Computed values

Compound, Symmetry, Case, Method, γ_surf [J/m2]
hexagonal RhTc (10-10), "P-6m2, #187", -, r2SCAN+rVV10, 3.30
rhombohedral ZrHf₃CsN₅ (0001), "R3m, #160", another termination, r2SCAN+rVV10, 1.33
half-Heusler lanthanum platinum bismuthide (100), -, another termination, r2SCAN+rVV10, 1.10
orthorhombic dicalcium silicide (100), -, -, r2SCAN+rVV10, 0.85